compound, symmetry, theory, effective mass of electrons [m_e]
rhombohedral SrBaOS, No. 160, PBE, 0.48